Computed values

formula; symmetry; method; remark; result
LaIrGa; Pnma; r2SCAN; -; "ħω_p 3.51 eV; vF,rms 3.92 ×10⁵ m/s; figure of merit ρ0λ 16.8 ×10⁻¹⁶ Ω m²; smallest principal plasma frequency 2.31 eV; largest principal value of ωp 4.30 eV; ρλ product along the best axis 11.4 ×10⁻¹⁶ Ω m²"
Mg2Rh2Ga; P4/mbm; r2SCAN; metallic, and in good metals electrons carry most of the heat; "Pugh's ductility index (B/G) 2.26; longitudinal sound velocity 5.32 km s⁻¹; transverse elastic wave velocity vt 2.81 km s⁻¹; average sound velocity 3.14 km s⁻¹; Debye characteristic temperature 368 K; minimum lattice thermal conductivity 0.94 W/m·K"
La₆BiSb₃As₂; C2/m; r2SCAN+rVV10; -; "partial DOS of La 5d states at EF per eV and La atom 0.059; partial DOS of La 4f states at EF per eV and La atom 0.016; partial DOS of Bi 6s states at EF per eV and Bi atom 0.00; partial DOS of Bi 6p states at EF per eV and Bi atom 0.095; partial DOS of Sb 5s states at EF per eV and Sb atom 0.00; partial DOS of Sb 5p states at EF per eV and Sb atom 0.064"
La₂Pd₅Ag; I4/mmm; r2SCAN; -; "average QTAIM atomic volume of La 18.5 Å3; average QTAIM atomic volume of Pd 19.3 Å3; average QTAIM atomic volume of Ag 18.5 Å3"
YSc₄Pt₅; P4/mmm; r2SCAN; -; "ħω_p 5.55 eV; vF,rms 6.71 ×10⁵ m/s; figure of merit ρ0λ 11.4 ×10⁻¹⁶ Ω m²; smallest principal plasma frequency 2.71 eV; largest principal value of ωp 6.52 eV; ρλ product along the best axis 8.53 ×10⁻¹⁶ Ω m²"
CaYAuTe₃; P2₁/m; r2SCAN+rVV10; -; "conduction-band effective mass at 6° from the a axis 0.20 mₑ; conduction-band effective mass along b 0.30 mₑ; effective mass of electrons at an angle of 6° to the normal of the ab plane 2.9 mₑ"
AuZnAl; Fddd; r2SCAN; -; "average net Bader charge per Au atom -2.28 e; average net Bader charge per Zn atom 0.44 e; average net Bader charge per Al atom 1.84 e"
Sr₂Au₃Ge; Pmm2; r2SCAN; -; "C44 20.1 GPa; C55 25.5 GPa; C66 23.9 GPa"
Pd₅SnBi; P4/mmm; r2SCAN; -; density of states at the Fermi level with spin-orbit coupling 0.31 per eV per atom
SrYIO6; P-31c; r2SCAN; -; ΔE(VB1–VB2) 0.00 eV
Ba8AgAs5; I-4; HSE06; -; calculated VBM–CBM gap 1.50 eV
Y4Co7Sn6; Im-3m; r2SCAN; -; total magnetic moment per atom 0.00 μB per atom